Calculated properties

1. SiGe (P63/mmc): GGA-PBE ΔE_f 0.35 eV/atom
2. ordered Cd0.25Zn0.75O (P3m1, No. 156): r2SCAN+D3(BJ)-ATM ΔE_f -1.49 eV/atom